First-principles data

r2SCAN+rVV10 with HSE06 band edges predicts that a Zn-on-Te antisite defect in ZnTe (space group F-43m, #216) (growth conditions giving the lowest defect formation energy) has a formation energy with Fermi level at valence band top (charge -4) of 10.96 eV.
r²SCAN predicts that a substitutional C impurity at the O site neighboring a Li interstitial defect in monoclinic Ga2O3 (remark: C_O–Li_i(+5) may not be converged; the host may rearrange around C_O–Li_i(+4); the host may rearrange around C_O–Li_i(+5)) has a transition level above valence band (+5/+4) of 0.75 eV.